Computed values

formula & system & method & ¹⁴N nuclear quadrupole coupling constant [MHz] & atomic spin population (Voronoi partitioning) [electrons] \\
\hline
wurtzite AlN & cobalt dopant on an aluminum site, charge +1, spin 5/2, about C3v symmetry, nucleus: N with 4 Al at 1.89 Å, 4.74 Å from the atom with the most spin, mean of 9 alike & r²SCAN on HSE06 geometries & 0.12 & 0.015 \\